First-principles data

## Ni8Si2Sb in C2/m
DFT-r2SCAN results
CIE L*: 77
CIE 1976 a* coordinate: 0.00
color parameter b*: 6
colour coordinate C* (CIELAB): 6

## Zr5TaC6 in C2/m
DFT-r2SCAN results
CIE L*: 70
CIE 1976 a* coordinate: 2
color parameter b*: 1
colour coordinate C* (CIELAB): 2

## Sc2TeSe in R-3m
DFT-r2SCAN results
CIE L*: 62
CIE 1976 a* coordinate: 14
color parameter b*: 16
colour coordinate C* (CIELAB): 21

## Zr2RhZn intermetallic in P4/mmm, #123
DFT-r2SCAN results
CIE L*: 78
CIE 1976 a* coordinate: 3
color parameter b*: 9
colour coordinate C* (CIELAB): 9

## Ba2Si3 (barium silicide) in Cmcm, #63
DFT-r2SCAN results
CIE L*: 62
CIE 1976 a* coordinate: 0.00
color parameter b*: -12
colour coordinate C* (CIELAB): 12

## ErCuIn intermetallic in P-62m, #189
DFT-r2SCAN results
CIE L*: 78
CIE 1976 a* coordinate: -1
color parameter b*: 4
colour coordinate C* (CIELAB): 4

## La2MgRh4Sb3 (lanthanum magnesium rhodium antimonide) in P-4m2, #115
DFT-r2SCAN results
CIE L*: 74
CIE 1976 a* coordinate: -3
color parameter b*: 0.00
colour coordinate C* (CIELAB): 3

## Y2AgGe2 in P4/mbm
DFT-r2SCAN results
CIE L*: 71
CIE 1976 a* coordinate: 0.00
color parameter b*: -3
colour coordinate C* (CIELAB): 3

## Mg2Rh3Te in P-3m1
DFT-r2SCAN results
CIE L*: 77
CIE 1976 a* coordinate: -2
color parameter b*: 4
colour coordinate C* (CIELAB): 4

## Zr6PdSb2 (zirconium palladium antimonide) in P-62m, #189
DFT-r2SCAN results
CIE L*: 78
CIE 1976 a* coordinate: 0.00
color parameter b*: 5
colour coordinate C* (CIELAB): 5

## ordered Rb0.5Na0.5Hg2 in P6/mmm, #191
DFT-r2SCAN results
CIE L*: 71
CIE 1976 a* coordinate: 12
color parameter b*: 4
colour coordinate C* (CIELAB): 12

## Y4AlSe2 (yttrium aluminum selenide) in Cmcm, #63
r²SCAN+rVV10 results
CIE L*: 71
CIE 1976 a* coordinate: 1
color parameter b*: 2
colour coordinate C* (CIELAB): 2